DFT results

At the DFT (PBEsol) level, rhombohedral ZrTi2Nb2N5 (R3m) (-3.6% uniaxial deformation along [0001]) shows a calculated E_g of 0.00 eV.

According to DFT-LDA, monoclinic MgSnZn2O4 (C2/m) has a directionally averaged hole effective mass (harmonic mean) of 0.865 m0.

According to SevenNet-l3i5 (machine-learned potential), rhombohedral InGaPAs (R3m) (remark: without LO-TO splitting) has a top zone-centre optical mode of 324 1/cm.

At the RPBE level, an ultrathin sheet of ReSeTe shows a density of states within about 0.2 eV of the Fermi energy of 0.749 states/eV per atom.

At the DFT (PBE) level, rhombohedral Ti4NbN5 (R-3m) (-0.75% uniaxial deformation along [11-20]) shows a cell volume per atom of 9.8 Å3/atom.

According to DFT (PBEsol), rhombohedral ScGaN2 (R-3m) (+3% uniaxial deformation along [11-20]) (remark: doubtful) has an effective mass of electrons of 0.51 m0.

At the SevenNet-0 (machine-learned potential) level, orthorhombic HfWO5 (Pmc2_1) (remark: without LO-TO splitting) shows a top zone-centre optical mode of 946 1/cm.

According to PBE+U, hexagonal HoEuGa6 (P6_3/mmc) has a cell parameter a of 6.192 angstrom and a c lattice constant of 9.786 angstrom.

At the DFT (PBEsol) level, orthorhombic GeSi2O6 (C222) (-0.5% uniaxial deformation along [100]) shows a calculated smallest direct gap of 4.626 eV.

According to r2SCAN meta-GGA, defect chalcopyrite CdIn2Se4 has an effective mass of electrons of 0.15 m0. As measured, CdIn2Se4 (phase not stated) has an electron mass of 0.15 m_e (approximate, thermoelectric power).

At the r2SCAN meta-GGA level, Lu2GaAlO6 (R3) shows a calculated smallest direct gap of 4.207 eV.

At the DFT-LDA level, sc As shows a bulk elastic modulus of 94 GPa. When As (R-3m) is measured, the bulk modulus is 63.1 GPa (298 K).